Compound	Space group	System	Method	Density of states N(E) averaged over approximately E_F ± 0.2 eV [states/eV per atom]
InPd2AgAu	R3m, rhombohedral	on the lattice of AuAgCu2In	HSE	0.243